* ordered TiTaSi0.25Ge0.75 [Amm2, #38], biaxially strained by +2.4% in the (100) plane: HSE06 calculated electronic band gap 0.00 eV
* GeSi2 [Imma, #74], uniaxially strained by +1% along [010]: Tersoff (force field) elastic strain energy 0.927 meV/atom, axial stress under uniaxial loading (tensile positive) 1.436 GPa
* AlP [P42/mnm], +3% biaxial strain in the (100) plane: LDA volume 21.4 Å³/atom
* In4AlAs4Sb [R3m]: PBEsol (remark: without LO-TO splitting) ω_max(Γ) 347 1/cm
* TaWMo4 [Cmmm], -1% biaxial strain in the (010) plane: PBEsol volume 15.5 Å³/atom
* SiGe7 [P-4m2], -3% uniaxial strain along [110]: PBEsol elastic strain energy 5.930 meV/atom, axial stress under uniaxial loading (tensile positive) -2.626 GPa
* ordered Mg0.5Cd0.5PtO3 [R3, #146], keeping the MgZnPt2O6 lattice: r2SCAN mean nearest-neighbour distance 1.999 angstrom, ⟨d⟩ from the Cd site to its 6 NNs 2.251 angstrom
* Hg3Zn2Te5 [I-4m2], +2.4% uniaxial strain along [001]: B3PW91 calculated min. direct gap 0.839 eV